Compound, Space group, Functional, Result
Rb3Ir2H9, P63/mmc, HSE, theoretical bandgap 3.51 eV
scandium copper antimonide Sc3Cu3Sb4, I-43d, r²SCAN, density of states effective mass for electrons 0.56 m0; effective density of states in the conduction band at 300 K 1.1e+19 cm^-3; ΔE to next CB 0.00 eV; hole effective mass 1.1 m0; hole DOS effective mass 4.9 m0; NV (300 K) 2.7e+20 cm^-3
rubidium uranium plutonium selenide Rb3UPu2Se6, C2/m, HSE, theoretical minimum direct energy gap 1.06 eV
titanium niobium antimonide Ti3Nb3Sb2, Pmm2, r²SCAN, total DOS at the Fermi energy calculated with SOC 1.16 per eV per atom
cerium cobalt silicide CeCoSi2, Cmcm, r²SCAN, Vzz at the Co nucleus -1.14 ×10²¹ V/m²; (Vxx − Vyy)/Vzz at the Co site 0.37; modulus of the cobalt nuclear quadrupole coupling e²Qq/h 11.6 MHz; highest NQR transition frequency for Co 2.44 MHz
manganese iron nitride MnFeN2, I-42d, r²SCAN, magnetic moment on the manganese atom -2.50 μ_B; magnetic moment on the iron atom 3.21 μ_B; magnetic moment on the nitrogen atom 0.19 μ_B
Rb4AtBr3, Cmmm, HSE, theoretical minimum direct energy gap 4.43 eV; theoretical SOC-corrected band gap 3.72 eV; theoretical spin-orbit-corrected direct band-gap energy 3.72 eV
MgAl2TeSe3, P1, r²SCAN+rVV10, nearest-neighbour Al–Se distance 2.40 angstrom; nearest-neighbour Mg–Se distance 2.58 angstrom; nearest-neighbour Al–Te distance 2.60 angstrom
Mg14ZnBi, P-6m2, r²SCAN, average Bader volume per Mg atom 13.4 Å^3; average Bader volume per Zn atom 44.0 Å^3; average Bader volume per Bi atom 52.1 Å^3
sodium nickel rhodium fluoride Na2NiRhF8, Cmmm, r²SCAN+U, E(VB) − E(VB−1) in the spin channel of the valence-band maximum 0.06 eV
scandium magnesium hafnium nitride Sc2MgHfN, P4/mmm, r²SCAN, Vzz at the Sc nucleus -5.47 ×10²¹ V/m²; (Vxx − Vyy)/Vzz at the Sc site 0.31; modulus of the scandium nuclear quadrupole coupling e²Qq/h 29.1 MHz; highest NQR transition frequency for Sc 6.17 MHz; Vzz at the Mg nucleus 0.02 ×10²¹ V/m²; Vzz at the Hf nucleus -41.8 ×10²¹ V/m²
Pt-Ga compound Pt3Ga7, Im-3m, r²SCAN, Pt 5d PDOS at EF (states/eV/Pt atom) 0.11; Ga 4s PDOS at EF (states/eV/Ga atom) 0.058; Ga 4p PDOS at EF (states/eV/Ga atom) 0.21